Computed values

## SrCa2Zn9 [R-3m]
r2SCAN results
calculated band gap: 0.00 eV

## TaSn4S5Se5 [Cm], 2D sheet, 1 monolayer
HSE06+D3(BJ) results
calculated band gap: 0.00 eV

## Pb3CdS2Te2 [Pm]
r2SCAN results
calculated widest gap near the Fermi level: 0.523 eV
calculated gap between filled and empty levels: 0.523 eV

## Pr2O2Te [I4/mmm]
PBEsol results
density of states within about 0.2 eV of the Fermi level: 2.901 states/eV per atom
spin polarisation near the Fermi level: 100 %
largest spin moment on one atom: 1.845 μB